When a lanthanum–fluorine defect pair (La_Zr–F_O) in ordered Hf₀.₅Zr₀.₅O₂ [Pc] (polar orthorhombic phase, Hf and Zr in alternate (001) planes, charge -1, spin 1/2, on the O site with 1 Hf and 2 Zr at a mean 2.11 Å, about C1 symmetry, nucleus: Zr with 7 O at 2.07 to 2.22 Å, 3.3 Å from the atom with the most spin) is calculated with HSE (remark: this charge is never the stable one), the spin-up minus spin-down electron count in the atom's Voronoi cell is 0.093 electrons, the PAW-sphere s spin population of the atom is 0.007 electrons and the d-orbital spin population in the atom's PAW sphere is 0.067 electrons.
When randomly distributed Sb_Ta substitutional defects in cubic tantalum metal [Im-3m] (defect-to-lattice-site ratio 3.0:100) is calculated with GGA-PBEsol, the shortest Sb–Sb distance is 3.23 Å, the minimum interatomic distance r_min for Sb-Ta pairs is 2.80 Å and the shortest Ta–Ta distance is 2.72 Å.
When an additional F atom in a-Ta₅₀Si₂₀N₃₀ (results from individual cells averaged) is calculated with r²SCAN on a learned potential's geometries (remark: a learned potential made the glass; too high, as those sites weren't relaxed in DFT), the median site energy of the other sites relative to the most stable site is 2.46 eV.
When a surface Ti atom (bonded to 5 O, and to C of the adsorbate; 0.7 Å below the adsorbate-free surface's top heavy atom) beside intact adsorbed AlMe3 on bare TiO₂ anatase (101) surface (adsorbate coverage of 0.86 per nm²) is calculated with r²SCAN ΔSCF on r²SCAN+rVV10 geometries (remark: its lab check passed, but had no case like this; less sure, as electrons probably drifted into a level that the hole pulls down; less sure for a transition metal in a compound), the XPS chemical shift of Ti 2p3/2 from the substrate component is -0.17 eV and the final-state term of ΔEB(Ti 2p3/2) relative to the substrate peak is -0.17 eV.
We ran HSE on interstitial H near the interface of amorphous Al2O3 on amorphous Si3N4 (0.5 Å into the amorphous Al2O3 from interface 2, bonded to 1 O at charge +1, bonded to 2 Al at charge -1) (remark: one site in one model; its depth differs with its charge) and found that its net spin magnetic moment in charge state -1 is 0.00 μB, its shortest bond length of the H atom, to Al, charge state -1 is 1.538 Å and its IAO charge of the H atom, charge state -1 is -0.28 e.
When the band of the antisymmetric Si-O stretch of O bonded to two Si (one mode per cell) at the reacting site after the step O-H* + SiMe3(NMe2) → O-SiMe3* + HNMe2 on Si0.5Ge0.5(100), with OH on each dimer's Si and H on its Ge, on alternate sides of the row (1.2 nm² cell) is calculated with GGA-PBEsol (remark: one random arrangement of the alloy; the product may have lower forms), the harmonic vibrational frequency is 1017 cm^-1.
We ran GGA-PBEsol on polar orthorhombic (Pca21) ZrO2 with La on 6.25% of the cation sites and compensating vacancies on 1.56% of the O sites ((111) film at 0% biaxial strain, one quasi-random Zr30La2O63 cell, uniform polarization reversal with the polar and spacer layers swapping roles) (remark: the same calculation in r2SCAN+rVV10 missed its lab check; real films switch at far lower fields) and found that its Ec (intrinsic, max. path slope, forward) is 7.8 MV/cm and its Ec,int from the path's maximum slope, backward direction is 2.3 MV/cm.
When a tungsten atom occupying a beryllium lattice site (W_Be) in wurtzite beryllia [P6₃mc] is calculated with DD-RSH-CAM, the emission linewidth at room temperature for hole capture by the +1 charge state is 0.85 eV.
When the reaction GaCl3(g) + H* → GaCl2* + HCl(g) (exchange with a surface group; the molecule's Cl atom bonds to the surface group's H atom, and the rest of the molecule stays on the surface) at a surface In atom on H-precovered InN(0001) (H on 3 of every 4 surface atoms, 1.30 nm² slab cell) is calculated with r²SCAN+rVV10 (remark: not checked against measurements), the adsorption energy before reaction, E(adsorbed) − E(separated) is -1.73 eV and the reaction energy ΔE, separated reactants → separated products is -1.15 eV.
When the first intermediate in the aqueous cleavage of the Si-N bond of Si(NH2)2-NH in the ring Si(NH2)2NH(SiH2NH)3 (a cluster model of silicon nitride) by H3PO4 (3 further explicit waters, etchant at 1 mol/L, associative path; at this point: adduct) is calculated with ωB97M-V/SMD//B3LYP-D4, the bond order (Wiberg) of the Si–N linkage to the departing fragment is 0.67, the IAO charge on the central Si atom is 1.71 e, the leaving N atom charge (IAO) is -1.15 e and the WBI(Si–O, new bond) is 0.48.
We ran r²SCAN+rVV10 on Be/Ge co-substituted AlN in the layered hexagonal phase, kept flat, with cation-site fractions of 25% and 25%, respectively (cell and ions relaxed to zero stress, single Al₂₄Be₁₂Ge₁₂N₄₈ SQS cell) and found that its CN_eff(Al) is 4.1, its mean bond length around Al is 1.904 Å, its CN_eff(Be) is 3.1, its mean bond length around Be is 1.743 Å, its CN_eff(Ge) is 3.9 and its mean bond length around Ge is 1.878 Å.
When a free-standing (111) film of 6 cation layers cut from cubic (fluorite, Fm-3m) CeO2 (1×2 cell, bare, doped with 1 Hf for Ce per 102 Å² cell, dopants in the outermost cation layer) is calculated with PBEsol on r²SCAN+rVV10 geometries (remark: the same calculation in r2SCAN+rVV10 missed its lab check), the segregation energy from the film's middle (negative if favorable) is 0.174 eV per Hf.
We ran RPBE//rev-vdW-DF2 on Cl loss from MoCl₅* to give MoCl₄* and Cl* on the Si-terminated (110) facet of Mo₃Si already carrying 8.9 Si adatoms per nm² (1.35 nm² surface supercell) (remark: this method puts whole depositions too far uphill; it may split as it lands) and found that its ΔrE for separately adsorbed species is -0.24 eV.
We ran HSE06-D3(BJ)//r²SCAN+rVV10 with a ωB97M-V cluster correction on the reaction N-H* + SiH2Me2 → N-SiHMe2* + H2 (first ligand exchange) on β-Si₃N₄(0001) terminated with 6.0 NH₂ and 6.0 NH groups per nm² (1.50 nm² surface cell) (remark: r2SCAN+rVV10 missed its lab check on barriers) and found that its E(TS) − E(adsorbed reactants) is 1.59 eV, its TS energy relative to isolated reactants is 1.20 eV, its reverse barrier height measured from the adsorbed product state is 2.05 eV and its overall activation energy (maximum energy increase from any state to any later state, including desorption) is 1.59 eV.
We ran HISS on an O vacancy with added Cl near the interface of amorphous Al2O3 on amorphous SiO2 (0.6 Å into the amorphous Al2O3 from interface 1) (remark: one site in one model; includes a wider rearrangement of the stack; its depth differs with its charge; not checked against measurements) and found that its binding energy with respect to atomic Cl (positive = exothermic binding), q = 0 → 0 is 1.39 eV and its binding energy of Cl relative to a free Cl atom (positive if bound), Fermi level at the CBM of amorphous Al₂O₃ is 4.01 eV.
When the band of the O-H stretch of hydrogen-bonded OH bonded to Ga and In (one mode per cell) at the reacting site before the step O-H* + O-SiH2(NHtBu)* → (O)2SiH2* + tBuNH2 (earlier: SiH2(NHtBu)2 binds at O-H and loses NHtBu as tBuNH2) on amorphous InGaZnO4 with 6.9 OH per nm² (1.2 nm² cell) is calculated with r²SCAN+rVV10 (remark: not checked against measurements; one small patch, and a learned potential made the glass), the IR intensity per cell with the field normal to the surface is 180 km/mol.
We ran ωB97X-D3(BJ) on the gas-phase protolysis Ta(CH3)3(NH2)Cl + NH3 → Ta(CH3)3(NH2)2 + HCl and found that its length of the newly formed Ta–N bond in the first product is 2.01 Å, its BO_Mayer(Ta–N) of the new bond in product 1 is 1.18, its Hirshfeld charge of Ta in the first product is 0.72 e, its new H–Cl bond length in the second product is 1.28 Å and its Mayer bond order between the newly bonded H and Cl atoms in the second product is 0.99.
When O at the Cu/β-Si₃N₄ coincidence phase boundary, (111) plane of Cu against (0001) plane of β-Si₃N₄ (interfacial solute density of one atom per 0.50 nm², 9:1 surface cells in coincidence at 0°, Si₃N₄ side strained by -0.3% and -0.3%) is calculated with r²SCAN (remark: this method missed its lab check; an idealized interface, with no sites tried inside the Si3N4; the fracture surfaces are metastable; the conductor would break within itself first; includes a transfer of charge that parted faces wouldn't have), the change in Griffith work of interfacial separation per solute atom (Rice-Wang, negative if embrittling), solute on the Si₃N₄ fracture surface is 1.72 eV and the W_sep(segregated) − W_sep(clean) per unit area, solute on the Si₃N₄ fracture surface is 0.55 J/m^2.
When the reaction of In(OH)F(H₂O)–NHIn(OH)₂(H₂O) (model compound for InN) with HF and the H₃O⁺ ion that cleaves the In–N linkage in water (route starting with metal binding of the new group, in 1 M pre-associated etchant with 3 extra explicit solvent waters) is calculated with ωB97M-V/SMD//B3LYP-D4 (remark: this method missed its lab check; the metal has fewer neighbors than in many solids, so may react far more easily than its film; the metal may hold too few waters; ωB97M-V's barriers on metals are below measured ones; forms with a further bridge, which can be much lower, were left out), the implicit solvation term in ΔG‡ (25 °C) is -22.6 kJ/mol, the zero-point energy contribution to the Gibbs free energy of activation at 25 °C is -12.0 kJ/mol, the thermal correction to ΔH‡ at 25 °C (ZPE not included) is 5.5 kJ/mol and the entropy term (-TΔS) of the free energy barrier at 25 °C is -11.4 kJ/mol.
We ran r²SCAN+rVV10 on the band of the Ga-Cl stretch of Cl bonded to Ga (3 modes per cell) on GaN(0001), with three Cl for every four top Ga atoms (1.0 nm² supercell) (remark: the slab has an unscreened polarization field; less sure, as it couples to atoms that were held) and found that its intensity-weighted ⟨ν̃_harm⟩ is 406 cm^-1.
When an H atom (neighbours Zn at 1.67 Å (which has 3 O), In at 1.94 Å (5 O); nearest O at 2.49 and 2.62 Å; H at 2.30 Å) at an O vacancy holding two H (charge 0; as two H on metals; the missing O was bonded to 3 In and 1 Zn; nearest metals In at 2.1 Å, In at 2.1 Å, Zn at 2.3 Å, In at 2.5 Å and Zn at 2.9 Å) in amorphous oxide with a metal composition of In:Ga:Zn = 3:1:1 is calculated with LAK on r²SCAN geometries (remark: such values missed their lab check, which had only other elements; a learned potential made the glass), the C_Q(²H) is 0.070 MHz and the electric-field-gradient (EFG) asymmetry η is 0.16.
When O₂* splitting into 2 O* on Rh(111) precovered with 1.9 MeCp per nm² (1.57 nm² surface supercell) is calculated with r²SCAN+rVV10//rev-vdW-DF2 (remark: the same calculation in rev-vdW-DF2 missed its lab check on clean surfaces' barriers; any barrier to entering the layer is left out; the slab's lower magnetic state isn't used), the saddle-point energy with respect to the gaseous reactant is -1.79 eV.
We ran r²SCAN on a Ga atom (bonded to 5 O at 1.83 to 2.20 Å) in amorphous oxide with a metal composition of In:Ga:Zn = 1:3:6 (defect-free, melt-quenched sample 5) (remark: such values missed their lab check; a learned potential made the glass) and found that its gallium-71 quadrupolar coupling C_Q is 27.8 MHz and its electric-field-gradient (EFG) asymmetry η is 0.42.
We ran RPBE on substitutional Cu on Ta sites at the (10-12) twin boundary of WC-type TaN (0.69 nm² per solute atom) (remark: not checked against measurements) and found that its ΔW_sep per solute atom (Rice-Wang), as-cleaved solute site, negative for embrittlement is 0.77 eV.
When vacancy-assisted yttrium migration in tetragonal dititanium nitride [P4₂/mnm] (substitutional on the Ti site, paired with V_Ti) is calculated with RPBE on r²SCAN geometries (remark: not checked against measurements), the impurity–vacancy binding energy (positive if attractive) is 0.34 eV.
When the band of the symmetric Ru-C stretch of C bonded to O and Ru (mixed with the skeletal bend at C bonded to O and Ru; one mode per cell) at the reacting site after the step Ru(chd)(CO)3 → Ru(chd)(CO)2* + CO (chd = 1,3-cyclohexadiene) on hydroxylated α-Al₂O₃(0001) surface with 15.3 bridging OH groups per nm² (1.4 nm² supercell) is calculated with rev-vdW-DF2 (remark: such values missed their lab check in r2SCAN+rVV10; the product may have lower forms), the harmonic vibrational frequency is 475 cm^-1.
We ran r²SCAN+rVV10//rev-vdW-DF2 on Cu(cyclo[CCHCHCHCH]) adsorbed on Al/Cu-terminated θ-CuAl2(101) (remark: the same calculation in rev-vdW-DF2 missed its lab check) and found that its formation energy E_f with respect to solid copper and gaseous CH₄ and H₂ is 6.54 eV.
We ran r²SCAN-D4/SMD//B3LYP-D4 on Ge–O bond cleavage of the Ge(GeH₃)₃–OGeH₃ cluster (native GeOx model) by HF₂⁻ in water (with 3 extra explicit water molecules and 1 M etchant, via an associative route) (remark: this method missed its lab check; no saddle was found, so a constrained structure stands in for it) and found that its Gibbs energy of activation Δ‡G for TS1 measured from the isolated reactants (formation of the Ge-F bond, 25 °C) is 59.8 kJ/mol.
We ran HSE06 (relaxed in HSE06) on an interstitial N2 molecule in amorphous In-Ga-Zn oxide (In:Ga:Zn = 4:1:1) (mean over sites beside voids) (remark: a learned potential made the glass; not checked against measurements; a lower hop is often missed; one hop doesn't show how mobile it is) and found that its smallest site-to-site hopping barrier of N₂ (one hop, charge 0) is 1.92 eV.
We ran PBEsol ΔSCF on r²SCAN+rVV10 geometries on an N atom (in C3H8N; bonded to 2 C, and to Al of the surface) of reacted Hf(NEtMe)4 (split into C9H24HfN3 (on Al and N) and C3H8N (on Al)) on pristine AlN (10-10) facet (adsorbate coverage of 0.59 per nm²) (remark: its lab check passed, but had no case like this; other products may be lower) and found that its N 1s binding energy (referenced to the vacuum level of the adsorbate-free surface, calibrated to one measured line) is 402.91 eV and its XPS chemical shift of N 1s from the substrate component is 1.56 eV.
When Ptᵢ diffusion in hexagonal lanthanum(III) oxide [P-3m1] (path: the lowest for long-range travel within one plane, charge +2) is calculated with HSE (remark: a rival form or path lies close; not checked against measurements), the activation volume for migration (positive when the barrier increases with pressure) is 2.1 Å3, the slope of migration energy vs. tensile biaxial strain in the (001) plane is 14 meV/%, the lower limit over orientations of the slope of hopping barrier versus tensile strain, uniaxial loading along [100] is -30 meV/% and the max. dE_m/dε over orientations (uniaxial stress ∥ [100], tensile ε > 0) is 53 meV/%.
We ran HSE06 + one-dimensional multiphonon theory on a sulfur atom occupying an oxygen lattice site (S_O) in rutile stannic oxide (total magnetic moment 1 μB for q = +5 and 0 μB for q = +4) (remark: one charge is never the lowest (negative U); the same atoms are lower as another defect; it has rearranged away from the named sites; an unsure charge correction; from an extrapolated curve; such values missed their lab check badly, and real capture can be far faster) and found that its electron trapping cross-section at room temperature, direct multiphonon mechanism, trap charge +5 before capture is 1.2e-14 cm², its electron trapping cross-section at 150 K, direct multiphonon mechanism, trap charge +5 before capture is 1.2e-14 cm², its electron trapping cross-section at 450 K, direct multiphonon mechanism, trap charge +5 before capture is 1.3e-14 cm², its electron capture coefficient Cn at room temperature by direct multiphonon capture, initial charge state +5 is 2.9e-07 cm³/s and its activation energy of the electron capture cross-section near 300 K, charge state +5 is 0.01 eV.